Simulation summary

Calculations on deposition of solid Mo from gaseous Mo(CH2CHCHCH2)3 and NH3 by Mo(CH2CHCHCH2)3 + 5 NH3 → Mo + 5 HCN + 7 CH4, with all other species gaseous with rev-vdW-DF2 (remark: this method missed its lab check, putting depositions too far uphill) yield a reaction energy (electronic) of 2.13 eV, a reaction free energy at 200 °C with each gas at 1 bar of -3.09 eV, a reaction free energy at 300 °C with each gas at 1 bar of -4.03 eV and a reaction free energy at 400 °C with each gas at 1 bar of -4.96 eV. With RPBE//rev-vdW-DF2, we obtain for the reaction Co(iPr-amd)2(g) + 9/5 SiH(CH3)3(g) → Co(s) + 9/5 Si(CH3)3(N(C(CH3)(NCH(CH3)2))(CH(CH3)2))(g) + 2/5 HCN(g) + 6/5 CH4(g) (iPr-amd: N,N'-diisopropylacetamidinate) (remark: this method missed its lab check, putting depositions too far uphill) a reaction energy (electronic) of -1.55 eV, a reaction free energy at 200 °C with each gas at 1 bar of -1.81 eV, a reaction free energy at 300 °C with each gas at 1 bar of -1.88 eV and a reaction free energy at 400 °C with each gas at 1 bar of -1.95 eV. With RPBE//rev-vdW-DF2, we obtain for the reaction Hf(N(CH3)2)3Cp(g) + 1/2 Si2H6(g) → HfSi(s) + 4 C2H4(g) + 3 HCN(g) + 7/2 H2(g) (remark: this method missed its lab check, putting depositions too far uphill) a reaction energy (electronic) of 6.28 eV, a reaction free energy at 200 °C with each gas at 1 bar of -0.87 eV, a reaction free energy at 300 °C with each gas at 1 bar of -2.16 eV and a reaction free energy at 400 °C with each gas at 1 bar of -3.44 eV. Calculations on the reaction 19/16 Mo5Si3(s) + MoCl5(g) → 37/16 Mo3Si(s) + 5/4 SiCl4(g) with RPBE//rev-vdW-DF2 (remark: this method missed its lab check, putting depositions too far uphill) yield a reaction energy (electronic) of -2.17 eV, a reaction free energy at 200 °C with each gas at 1 bar of -2.16 eV, a reaction free energy at 300 °C with each gas at 1 bar of -2.16 eV and a reaction free energy at 400 °C with each gas at 1 bar of -2.16 eV. Calculations on the reaction Rh(hfac)(CO)2(g) + 7/4 O3(g) → Rh(s) + 5/4 CF4(g) + 23/4 CO(g) + 7/4 O2(g) + HF(g) (hfac: hexafluoroacetylacetonate) with r2SCAN+rVV10//rev-vdW-DF2 (remark: this method missed its lab check, putting depositions too far uphill) yield a reaction energy (electronic) of -2.11 eV, a reaction free energy at 200 °C with each gas at 1 bar of -7.65 eV, a reaction free energy at 300 °C with each gas at 1 bar of -8.71 eV and a reaction free energy at 400 °C with each gas at 1 bar of -9.76 eV. With RPBE//rev-vdW-DF2, we obtain for the reaction 7 AlH3(N(CH3)3)(g) + 4 Ti(CH3)Cl3(g) → Al3Ti(s) + 3 TiCl4(g) + 4 AlH2(CH3)(g) + 7 N(CH3)3(g) + 13/2 H2(g) (remark: this method missed its lab check, putting depositions too far uphill) a reaction energy (electronic) of 0.48 eV, a reaction free energy at 200 °C with each gas at 1 bar of -5.88 eV, a reaction free energy at 300 °C with each gas at 1 bar of -7.09 eV and a reaction free energy at 400 °C with each gas at 1 bar of -8.30 eV. Calculations on the reaction 2 NiCp2(g) + 3 Al(CH3)3(g) → Ni2Al3(s) + 69/14 CpH(g) + 61/14 CH4(g) with r2SCAN+rVV10//rev-vdW-DF2 (remark: this method missed its lab check, putting depositions too far uphill) yield a reaction energy (electronic) of -4.48 eV, a reaction free energy at 200 °C with each gas at 1 bar of -6.08 eV, a reaction free energy at 300 °C with each gas at 1 bar of -6.41 eV and a reaction free energy at 400 °C with each gas at 1 bar of -6.72 eV. Calculations on the reaction Ti(N(CH3)2)4(g) + 2 SiHCl3(g) → TiSi2(s) + 4 HCN(g) + 4 CH4(g) + 6 HCl(g) with rev-vdW-DF2 (remark: this method missed its lab check, putting depositions too far uphill) yield a reaction energy (electronic) of 9.79 eV, a reaction free energy at 200 °C with each gas at 1 bar of 1.45 eV, a reaction free energy at 300 °C with each gas at 1 bar of -0.07 eV and a reaction free energy at 400 °C with each gas at 1 bar of -1.59 eV.